## PoSSr2 (No. 123)
rSCAN results
energy of mixing ΔE_mix (reference states: SrPo and SrS, both in space group Fm-3m): 153.3 meV/atom